Calculated properties

1. elemental ruthenium in P63/mmc, substitutional Nb solute on the Ru site at a coherent (10-12) twin boundary: r2SCAN meta-GGA (remark: not checked against measurements) segregation energy (on the tighter site in the fault plane, negative if bound) 0.095 eV, segregation energy (on the lowest site near the fault, negative if bound) -0.611 eV
2. amorphous phase of In-Ga-Zn-O with 1:3:6 cation stoichiometry, O atom (of a hydroxyl; neighbours Zn at 2.03 Å (which has 4 O), Zn at 2.11 Å (5 O), In at 2.28 Å (5 O); H at 1.002 Å; 1.0 Å from the defect) at interstitial H (charge +1; as a hydroxyl; nearest metals Zn at 2.4 Å, Zn at 2.5 Å, Zn at 2.7 Å, Ga at 2.9 Å and In at 2.9 Å): LAK ΔSCF on r2SCAN geometries (remark: a learned potential made the glass; without the cell's charged background, about 0.2 eV higher per unit of positive charge) core-level O 1s binding-energy shift (relative to its element's mean in the defect-free film) 1.51 eV
3. low-density amorphous InGaZnO4 (5.53 g/cm³), In atom (bonded to 4 O; 3.91 Å from the defect) at interstitial H (charge -1; as H on metal; nearest metals Zn at 1.7 Å, In at 1.9 Å, Zn at 3.0 Å, Ga at 3.3 Å and Ga at 3.5 Å): HSE06 on r2SCAN geometries (remark: such values missed their lab check, which had only other elements; a learned potential made the glass; usually not the lowest form at this charge) quadrupole coupling C_Q of ¹¹⁵In -209 MHz
4. gas-phase dissociative electron attachment e⁻ + Al(SiMe3)Cl → Al(SiMe3)⁻ + Cl: B2GP-PLYP-D3(BJ)//ωB97X-D3(BJ) (remark: not checked against measurements) thermochemical threshold energy at 0 K 3.50 eV
5. reaction of SiF(SiH3)3 with H2O in water to give SiF(OH)(SiH3)2 and SiH4, undissociated molecules at 1 mol/L in pure water, no explicit solvent: r2SCAN-D4/SMD//B3LYP-D4 (remark: checked against only a few measurements) Gibbs energy of reaction at 25 °C -94.0 kJ/mol
6. ruthenium monoaluminide in Pm-3m, in compression along [111], other stresses relaxed: r2SCAN meta-GGA distance between the Ru-Al neighbours that the load stretches most (at 10% compressive strain) 2.612 Å
7. Ir(111), with a quarter layer of O in fcc hollows (2×2), C atom (bonded to 2 F and C, and to Ir of the surface) of intact adsorbed hexafluorobutadiene, coverage 0.98 per nm²: PBEsol ΔSCF on r2SCAN+rVV10 geometries (remark: its lab check passed, but had no case like this; at best metastable, as a reacted form is lower; a bond of the surface opens) core-level C 1s binding energy (from the Fermi level, calibrated to one measured line) 287.70 eV
8. TiO2:Y (rutile, 2 Y_Ti + 1 V_O in 8 f.u.), lowest arrangement found, (110) film at -2% biaxial strain, space group P1, the ideal rutile cell's axes a ≤ b, single domain at 0 K and fixed strain: DFT-LDA (remark: the same calculation in r2SCAN+rVV10 missed its lab check; for one orientation of the dopants; the cell is polar, so this may be a frozen ferroelectric's response; undoped rutile TiO2 comes out much too soft) mean static permittivity 30.5, static permittivity normal to the film 15.5, static permittivity along a 30.9, static permittivity along b 24.2, static permittivity along c 36.4
9. the gas-phase dissociation MgH(OiPr)⁻ → MgH + OiPr⁻: ωB97M-V//ωB97X-D3(BJ) (remark: not checked against measurements) dissociation energy at 0 K 2.63 eV
10. clean a-Al2O3, reaction Al* + 3 CH3COOH(g) → Al vacancy holding 3 H + Al(CH3COO)3(g) at a top Al atom (originally bonded to 3 O), 1.11 nm² cell: r2SCAN+rVV10 (remark: this method missed its lab check on which materials etch; one patch of a glass that a learned potential made) overall reaction energy per atom removed -3.18 eV
11. formation of AlI2* and N(CH3)2* from Al(N(CH3)2)I2* on the Al3Ti(110) surface terminated by aluminum: r2SCAN+rVV10//rev-vdW-DF2 (remark: this method puts whole depositions too far uphill) reaction energy (each species adsorbed separately) 0.20 eV
12. polar orthorhombic (Pca21) Hf0.5Zr0.5O2 with Mo on 12.5% of the cation sites and compensating vacancies on 6.25% of the cation sites, stress-free, one quasi-random Zr14Hf12Mo4O64 cell: r2SCAN+rVV10 mean Bader charge of Mo 2.88 e, mean Bader charge of Hf 2.72 e, mean Bader charge of Zr 2.69 e, mean Bader charge of O -1.28 e
13. activated complex through which CH3CH2I oxidatively adds to RhCl(CO) in the gas phase to yield Rh(C2H5)ClI(CO), triplet path: ωB97X-D3(BJ) C-I distance (breaking bond) 2.53 Å, C-I Mayer bond order (breaking bond) 0.54, Rh-C distance (forming bond) 2.12 Å, Rh-C Mayer bond order (forming bond) 0.59, Rh-I distance (forming bond) 2.64 Å, Rh-I Mayer bond order (forming bond) 0.73
14. organosilicate glass (SiCOH) with CH3/Si = 2/3 (Si27C18O45H54 model), one NH3 molecule, at one cell's lowest site, centred 1.19 Å from the nearest atom of the undisturbed glass, closest contact H to H 2.44 Å, at rest: r2SCAN+rVV10 (remark: the glass is a bond-switching model) Bader charge of the molecule 0.00 e, longest bond length in the molecule 1.021 Å, largest displacement of an atom of the glass 2.12 Å, strain energy of the glass 0.06 eV, strain energy that stays once the gas is removed 0.04 eV
15. gas-phase electron-impact dissociative ionization e + MnCl3 → MnCl2⁺ + Cl + 2e: B2GP-PLYP-D3(BJ)//ωB97X-D3(BJ) (remark: not checked against measurements; spin-contaminated) thermochemical threshold energy at 0 K 12.45 eV
16. the gas-phase dissociation SiCpH2 → SiCpH + H: B2GP-PLYP-D3(BJ)//ωB97X-D3(BJ) (remark: not checked against measurements) bond dissociation energy at 0 K 2.14 eV
17. Si dangling bond (backed by three N) with added S near the interface of SiO2 on Si3N4, 2.0 Å into the amorphous Si3N4 from interface 1: HSE06 hybrid DFT (remark: one site in one model; the passivant also bonds to other atoms) net spin moment (charge state +1) 0.00 μB, length of the S atom's shortest bond, to N (charge state +1) 1.821 Å, intrinsic atomic orbital (IAO) charge of the S atom (charge state +1) 0.00 e
18. gaseous As(SH), name: (sulfanyl)arsenic: binary-encounter-Bethe (BEB) theory on Hartree-Fock orbitals with an ωB97M-V threshold (remark: not checked against measurements) total electron-impact ionization cross section at 10 eV 0.282 Å², total electron-impact ionization cross section at 12 eV 0.961 Å², total electron-impact ionization cross section at 15 eV 2.38 Å², total electron-impact ionization cross section at 20 eV 4.42 Å², total electron-impact ionization cross section at 30 eV 6.78 Å², total electron-impact ionization cross section at 50 eV 8.15 Å²
19. interstitial C in the subsurface of Al/Ni-terminated NiAl(110), 1.4 C atoms/nm², most stable site 2.15 to 4.3 Å deep: rev-vdW-DF2 (remark: a whole plane shifted sideways, so it may depend on the slab's size) height of C above the clean surface's top atoms -3.07 Å, distance from C to the nearest Al 1.90 Å, distance from C to the nearest Ni 1.96 Å, Bader charge of C -1.76 e
20. beta-trisilicon tetranitride, N-on-Si antisite, charge -3, C1 symmetry, local vibrational mode: the only one found about its light atoms, in a phonon gap: r2SCAN meta-GGA (remark: further local modes may be missing; may lie within the host's longitudinal optical band) share of the mode's kinetic energy (on an N 1.63 Å from the defect's N) 0.29, share of the mode's kinetic energy (on the defect's N) 0.21, share of the mode's kinetic energy (on a nearby Si) 0.16, share of the mode's kinetic energy (on an N 1.48 Å from the defect's N) 0.10, share of the mode's kinetic energy (on a Si 1.89 Å from the defect's N) 0.05, angle of the motion from the c axis (for the defect's N) 87 degrees
21. AlN(10-10) with NH2 and H coadsorbed one per site on all first-layer Al and N atoms respectively, loss peak (mostly the scissor of NH2 bonded to Al) in the infrared difference spectrum (after less before, reacting groups only, field normal to the surface, 20 cm-1 line width) of the step N-H* + MoO2Cl2 → N-MoO2Cl* + HCl, 0.9 nm² cell: r2SCAN+rVV10 (remark: not checked against measurements; the product may have lower forms) infrared intensity lost (per cell, as that of one line of the same height) 86 km/mol
22. gas-phase reaction CH3C(O)OH + cyclo[OSiH2OSiH2] → CH3C(O)OSiH2OSiH2OH, second reactant: a molecular model of a siloxane ring of two Si; surface modeled: silica: PBE0-D3(BJ)//ωB97X-D3(BJ) (remark: not checked against measurements) reaction enthalpy at 298 K -131.3 kJ/mol
23. w-Zn0.67Mg0.33O with 12.5% Al and 6.25% compensating vacancies on the cation sublattice, stress-free, one quasi-random Zn23Mg16Al6O48 cell: r2SCAN+rVV10 effective coordination number of O 3.6, mean bond length of O 1.925 Å
24. amorphous phase of In-Ga-Zn-O with 2:2:1 cation stoichiometry, In atom (with a share of the trapped electrons; neighbours O at 2.17, 2.18, 2.23, 2.27 and 2.60 Å; nearest metal Ga at 2.61 Å; 3.3 Å from the defect) at interstitial H (charge -1; as a hydroxyl; nearest metals Ga at 2.3 Å, In at 2.6 Å, In at 2.7 Å, Ga at 2.7 Å and In at 2.9 Å): HSE06 ΔSCF on r2SCAN geometries (remark: not checked against measurements; a learned potential made the glass; the structure isn't a minimum in HSE06; metals trap two of the electrons, and in HSE06 such forms are almost never as stable as charge +1; without the cell's charged background, about 0.2 eV higher per unit of positive charge) core-level In 3d binding-energy shift (relative to its element's mean in the defect-free film) -0.49 eV